Q: What does RPBE give for tungsten substituting for molybdenum (W_Mo) (site 3 of 4) in Mo4NbTa2 in Fmm2 (12.5% W doping)?
A: The density of states within about 0.4 eV of the Fermi level is 0.676 states/eV per atom.

Q: What does DFT-PBE give for cadmium substituting for antimony (Cd_Sb) in NiAs-type PdSb (1-in-16 replacement)?
A: The density of states within about 0.4 eV of the Fermi level is 0.461 states/eV per atom.

Q: What does WC give for CNTi2 in P4/mmm?
A: The density of states within about 0.4 eV of the Fermi level is 0.290 states/eV per atom.

Q: What does DFT-PBE give for a neutral tungsten monovacancy (V_W) (site 2 of 2) in AgW3 in P2/m (supercell of 24 atoms)?
A: The density of states within about 0.4 eV of the Fermi level is 0.700 states/eV per atom.

Q: What does DFT-PBE give for a neutral oxygen interstitial defect (O_i) in BW2 in I4/mcm ((001)-oriented, in-plane biaxial strain of -2%, supercell size 24 atoms)?
A: The density of states within about 0.4 eV of the Fermi level is 0.506 states/eV per atom.

Q: What does DFT-PBE give for Bi substituting for Si (site 2 of 3) in NbSiC2 in P3m1 (16.7% Bi)?
A: The density of states within about 0.4 eV of the Fermi level is 0.301 states/eV per atom.

Task: estimate the DFT-PBEsol result for a neutral cobalt monovacancy (V_Co) in Co2P2Sr in I4/mmm (supercell of 25 atoms) (remark: doubtful: the average over energy may be far from the value at the Fermi level itself, and can even change the other way).
Answer: density of states within about 0.4 eV of the Fermi level 0.687 states/eV per atom

Q: What does BLYP give for strontium substituting for barium (Sr_Ba) in AsBaFe2P in I4mm (1-in-5 replacement)?
A: The density of states within about 0.4 eV of the Fermi level is 0.697 states/eV per atom.

Q: What does DFT-PBEsol give for L12 CuNi3?
A: The density of states within about 0.4 eV of the Fermi level is 1.306 states/eV per atom, the spin polarisation near the Fermi level is -48.99 %, the shear modulus (Hill average) is 92.90 GPa, the Young's modulus (Hill average) is 243.5 GPa, the largest spin moment on one atom is 0.506 μB and the energy of mixing from Ni and Cu in the Fm-3m structure is 36.86 meV/atom.

Task: estimate the rev-vdW-DF2 result for chromium substituting for molybdenum (Cr_Mo) in MoTaTe4 in P-6m2 (1-in-4 replacement) (remark: doubtful: the cells may differ in a second way, such as a distortion that only some of them made, so their differences needn't come from the stated change).
Answer: density of states within about 0.4 eV of the Fermi level 0.450 states/eV per atom

Task: estimate the DFT-PBE result for SrSi6 in Cmcm.
Answer: density of states within about 0.4 eV of the Fermi level 0.261 states/eV per atom

Q: What does DFT-PBEsol give for CeNi2GaAs in I4mm (remark: doubtful: the average over energy may be far from the value at the Fermi level itself, and can even change the other way)?
A: The density of states within about 0.4 eV of the Fermi level is 1.804 states/eV per atom.

Q: What does DFT-PBE give for a neutral sodium monovacancy (V_Na) in ordered Na0.5Li0.5Pt2 in F-43m (supercell of 24 atoms) (remark: doubtful)?
A: The density of states within about 0.4 eV of the Fermi level is 0.491 states/eV per atom.

Task: estimate the DFT-PBE result for Al substituting for In in Zr2InC MAX phase in P63/mmc (25% Al).
Answer: density of states within about 0.4 eV of the Fermi level 0.350 states/eV per atom

Task: estimate the DFT (r2SCAN) result for ordered Sn0.25Si0.25Ge0.5 in P-4m2.
Answer: density of states within about 0.4 eV of the Fermi level 0.032 states/eV per atom

Task: estimate the DFT-PBE result for Zr substituting for Ta in TaNbCo6 in P4/mmm (1 in 4).
Answer: density of states within about 0.4 eV of the Fermi level 1.141 states/eV per atom

Q: What does DFT-PBEsol give for NiTi2 in Fm-3m?
A: The density of states within about 0.4 eV of the Fermi level is 1.573 states/eV per atom.

Task: estimate the PBE+U result for vanadium substituting for rhenium in O3Re in P6_322 (+1.5% biaxial strain in the (0001) plane, 1/6 doping).
Answer: density of states within about 0.4 eV of the Fermi level 0.265 states/eV per atom

Q: What does PBE+D3(BJ) give for a neutral zinc monovacancy (V_Zn) in Cu3Mg2Zn in R-3m (supercell of 24 atoms) (remark: doubtful: the average over energy may be far from the value at the Fermi level itself, and can even change the other way)?
A: The density of states within about 0.4 eV of the Fermi level is 0.375 states/eV per atom.

Q: What does DFT (r2SCAN) give for GaAl in C2/m?
A: The density of states within about 0.4 eV of the Fermi level is 0.373 states/eV per atom.

Q: What does DFT (LDA) give for a neutral gallium monovacancy (V_Ga) (5-fold site) in Ga3LaPd in I-4m2 (supercell of 25 atoms)?
A: The density of states within about 0.4 eV of the Fermi level is 0.554 states/eV per atom.

Q: What does optB88-vdW give for hafnium substituting for titanium (Hf_Ti) (site 2 of 2) in Si8Ti3V in C222 (1-in-6 replacement)?
A: The density of states within about 0.4 eV of the Fermi level is 0.308 states/eV per atom.

Q: What does revTPSS give for silver substituting for gold (Ag_Au) in AuGeLi2 in F-43m (1-in-8 replacement)?
A: The density of states within about 0.4 eV of the Fermi level is 0.243 states/eV per atom.

Task: estimate the DFT (LDA) result for Ta4HfNbC6 in Cmmm (remark: doubtful).
Answer: density of states within about 0.4 eV of the Fermi level 0.313 states/eV per atom